We ran ωB97X-D3(BJ) on the exchange reaction Ga(CH3)3(g) + AlCl3(g) → Ga(CH3)2Cl(g) + Al(CH3)Cl2(g) and found that its Ga-C distance (reacting bond in the first reactant) is 1.97 Å, its Ga-C Mayer bond order (reacting bond in the first reactant) is 1.03, its Hirshfeld charge on the Ga in the first reactant is 0.52 e, its Al-Cl distance (reacting bond in the second reactant) is 2.07 Å, its Al-Cl Mayer bond order (reacting bond in the second reactant) is 1.27 and its Hirshfeld charge on the Al in the second reactant is 0.54 e.

When the product complex for the gas-phase ligand-exchange reaction Ga(CH3)3 + TiCl4 → Ga(CH3)2Cl + Ti(CH3)Cl3 (singlet spin state) is calculated with ωB97X-D3(BJ), the Ga-C distance (bond that the reaction breaks) is 4.32 Å, the Ga-C Mayer bond order (bond that the reaction breaks) is 0.00, the Ti-Cl distance (bond that the reaction breaks) is 2.48 Å, the Ti-Cl Mayer bond order (bond that the reaction breaks) is 0.61, the Ga-Cl distance (bond that the reaction forms) is 2.34 Å and the Ga-Cl Mayer bond order (bond that the reaction forms) is 0.52.

We ran PBE0-D3(BJ) on gaseous GaEt3(NH3) and found that its Ga-C distance (centre to ligand) is 1.991 Å, its Ga-N distance (centre to ligand) is 2.194 Å, its intrinsic atomic orbital charge on the central Ga is 0.78 e and its Bader charge on the central Ga is 1.34 e.

We ran ωB97X-D3(BJ) on gaseous GaMe2(hfac) (name: (hexafluoroacetylacetonato)dimethylgallium) and found that its Ga-C distance (center to ligand) is 1.951 Å, its Ga-O distance (center to ligand) is 1.996 Å, its C-Ga-C angle is 135 degrees, its smallest C-Ga-O angle is 105 degrees, its largest C-Ga-O angle is 106 degrees and its O-Ga-O angle is 90 degrees.

When gaseous Ga(CF3)⁻ (doublet, anion of: (trifluoromethyl)gallium) is calculated with ωB97X-D3(BJ), the Ga-C distance is 2.199 Å.

When gaseous GaMe(NHMe) (name: methyl(methylamido)gallium) is calculated with ωB97X-D3(BJ), the Ga-C distance (center to ligand) is 1.995 Å, the Ga-N distance is 1.834 Å and the C-Ga-N angle is 116 degrees.

When gaseous GaMe2(NiPr2) (name: (diisopropylamido)dimethylgallium) is calculated with ωB97X-D3(BJ), the Ga-C distance (center to ligand) is 1.971 Å, the Ga-N distance is 1.833 Å, the C-Ga-C angle is 122 degrees, the smallest C-Ga-N angle is 116 degrees and the largest C-Ga-N angle is 122 degrees.

When gaseous GaMe2(NMe2) (name: (dimethylamido)dimethylgallium) is calculated with ωB97X-D3(BJ), the Ga-C distance (center to ligand) is 1.966 Å, the Ga-N distance is 1.831 Å, the C-Ga-C angle is 127 degrees and the C-Ga-N angle is 116 degrees.

We ran ωB97X-D3(BJ) on gaseous GaMe2(OEt)⁺ (doublet, cation of: ethoxodimethylgallium) and found that its Ga-C distance (center to ligand) is 1.925 Å, its Ga-O distance is 2.025 Å, its C-Ga-C angle is 154 degrees and its C-Ga-O angle is 103 degrees.

We ran PBE0-D3(BJ) on gaseous [GaMe2Br]2 and found that its Ga-C distance (centre to ligand) is 1.944 Å, its Ga-Br distance (centre to ligand) is 2.537 Å, its intrinsic atomic orbital charge on the central Ga is 0.76 e, its Bader charge on the central Ga is 1.34 e and its distance between the two central atoms is 3.497 Å.

When the reactant complex of the gas-phase protolysis Ga(CH3)3 + HCOOH → Ga(HCOO)(CH3)2 + CH4 (singlet) is calculated with ωB97X-D3(BJ), the Ga-C distance (bond that the reaction breaks) is 2.02 Å, the Ga-C Mayer bond order (bond that the reaction breaks) is 0.91, the H-O distance (bond that the reaction breaks) is 0.99 Å, the H-O Mayer bond order (bond that the reaction breaks) is 0.90, the Ga-O distance (bond that the reaction forms) is 2.20 Å and the Ga-O Mayer bond order (bond that the reaction forms) is 0.27.

When gaseous GaMe(NHtBu)⁺ (singlet, cation of: (tert-butylamido)(methyl)gallium) is calculated with ωB97X-D3(BJ), the Ga-C distance (center to ligand) is 1.905 Å, the Ga-N distance is 1.753 Å and the C-Ga-N angle is 178 degrees.